First-principles data

| formula | system | theory | remark | result |
|---|---|---|---|---|
| gaseous GeH2I⁺ | singlet, cation of: iodogermyl radical | ωB97X-D3(BJ) | - | vibrational zero-point energy 0.424 eV |
| H-terminated Si(001)-(2×1) except at the reaction site | reaction PH3(g) → PH2* + H* (dissociative adsorption; PH2 goes to the Si atom and H to the Ge atom) at the two atoms of one dimer (bare Si and bare Ge), surface supercell of 2.36 nm² | transition-state theory on r²SCAN+rVV10 | this method missed its lab check on barriers | decadic logarithm of the rate per available site in 1/s, from the gas phase over the barrier, at 1 Torr and 600 °C 4.8; decadic logarithm of the rate per available site in 1/s, from the gas phase over the barrier, at 1 Torr and 800 °C 4.4; decadic logarithm of the rate per available site in 1/s, from the gas phase over the barrier, at 1 Torr and 1000 °C 4.1; log10[k(400 °C)/s⁻¹], starting from the adsorbed state 7.8; log10[k(600 °C)/s⁻¹], starting from the adsorbed state 8.8; log10[k(800 °C)/s⁻¹], starting from the adsorbed state 9.5 |
| bare W(110) surface | surface W atom (bonded to 10 W, and to Al of the adsorbate; level with the adsorbate-free surface's top heavy atom; one of 3 alike) beside reacted AlMe3 (split into CH3Al (on W) and 2 × CH3 (on W)), coverage 0.88 × 10¹⁴ cm⁻² | r²SCAN ΔSCF on r²SCAN+rVV10 geometries | its lab check passed, but had no case like this; other products may be lower | binding energy of the W 4f7/2 photoemission line (zero at the Fermi level, calibrated using one measured line) 30.95 eV; W 4f7/2 BE shift from the substrate signal -0.44 eV; initial-state contribution to the W 4f7/2 core-level shift relative to the substrate peak -0.33 eV; relaxation contribution to the W 4f7/2 chemical shift with respect to the substrate peak -0.11 eV |
| dissociation of adsorbed Ti(NH2)F into adsorbed Ti(NH)F and H on the N/Ti-terminated TiN(100) surface | - | rev-vdW-DF2 | this method missed its lab check; the barrier may be too low, as DFT didn't follow the whole path | forward barrier Ea,fwd, referenced to the adsorbed reactant 0.82 eV |